First-principles data

When CaNiSi2O6 (C2/c) is calculated with r2SCAN+U, the theoretical band gap is 4.71 eV.